Calculations on a Pca2_1 Hf0.5Zr0.5O2 (010) slab in vacuum (6 cation layers) (polar axis c, Hf and Zr in alternate planes, 2×1 cell, bare, doped with 1 Si for Hf per 53 Å² cell, dopants in the second cation layer) with PBEsol on r2SCAN+rVV10 geometries (remark: the same calculation in r2SCAN+rVV10 missed its lab check) yield a segregation energy, E(Si at this site) − E(Si at slab center) of -0.848 eV per Si.
With r2SCAN on r2SCAN+rVV10 geometries, we obtain for a free-standing (110) film of 6 cation layers cut from rutile (P42/mnm) GeO2 (2×1 cell, bare, doped with 1 Si for Ge per 36 Å² cell, dopants in the second cation layer) (remark: the same calculation in r2SCAN+rVV10 missed its lab check) a segregation energy, E(Si at this site) − E(Si at slab center) of -0.057 eV per Si.